DFT results

Task: estimate the DFT (r2SCAN) result for Sc3BC3 (110) (P4/mmm) (11.7 Å thick film).
Answer: avg. NN distance r_NN 1.876 Å, slab thickness between the outermost nuclei 9.611 Å and separation of the closest pair of atoms 1.450 Å

Q: What does BEEF-vdW give for K2MgH4 (001) (I4/mmm) (20.1 Å thick film)?
A: The CBM depth below vacuum is 1.49 eV.